DFT results

methylated amorphous SiO2 (a model of SiOCH), with 2.8 Si-CH3 and 1.4 OH per nm², inhibitor layer of (dimethylamino)dimethyl(3,3,3-trifluoropropyl)silane (bound by SiMe2(C2H4CF3)(NMe2) + H* → SiC5H10F3* + C2H7N), 1.45 nm² cell by HSE06-D3(BJ)//r2SCAN+rVV10 (remark: r2SCAN+rVV10 missed its lab check on layers' densities and losses; another form might fill its gaps; one patch of a glass that a learned potential made; the slab may have a lower form) -> saturation coverage (until sites run out or further molecules gain over 0.5 eV less than the first) 0.7 molecules per nm²
amorphous HfO2 with 6.7×10¹⁴ OH/cm², inhibitor layer of methanethiol (bound by MeSH + OH* → CH3S* + H2O), A = 1.19 nm² per cell by ωB97M-V//r2SCAN+rVV10 (remark: r2SCAN+rVV10 missed its lab check on layers' densities and losses; one patch of a glass that a learned potential made) -> saturation coverage (until sites run out or further molecules gain over 0.5 eV less than the first) 3.3 molecules per nm²